| Crystal | Case | Functional | Remark | log10 of the equilibrium site occupancy (fraction of sites) by the intact molecule at 250 °C, neglecting reactions |
|---|---|---|---|---|
| a-SiO2 (4.1 OH/nm²) | tricarbonyl(cycloheptatriene)molybdenum adsorbed on a full inhibitor layer of trimethoxy(propyl)silane (bound by Si(nPr)(OMe)3 + H* → SiC5H13O2* + CH4O; 2.8 per nm²), less one molecule per cell,, 1.45 nm² periodic slab, gas held at 10 Pa | transition-state theory on r2SCAN+rVV10 | not checked against measurements; one patch of a glass that a learned potential made; the slab has a lower form; with estimated vibrations | -5.7 |
| amorphous Si3N4 with 4.3 NH2 and 4.3 NH per 100 Å² of surface | dicarbonyl(cyclopentadienyl)cobalt adsorbed, 1.16 nm² periodic slab, gas held at 10 Pa | transition-state theory on HSE06-D3(BJ)//r2SCAN+rVV10 | not checked against measurements; one patch of a glass that a learned potential made; the slab has a lower form | -6.0 |
| W(110) (clean surface) | HfCl4 adsorbed on a full inhibitor layer of iodoethane (bound by EtI → C2H4* + I* + ½ H2; 2.7 per nm²), 1.48 nm² periodic slab, gas held at 10 Pa | transition-state theory on r2SCAN+rVV10 | not checked against measurements; with estimated vibrations | -8.0 |